Simulation summary

V_O + SH complex near the a-Al₂O₃/a-InGaZnO₄ interface, within non-crystalline InGaZnO₄, 0.2 Å from interface no. 1 by HSE06 hybrid DFT (remark: one site in one model; the passivant doesn't stay bonded at the defect; not checked against measurements) → E_B vs. free SH radical, positive if bound, constant charge +1 3.06 eV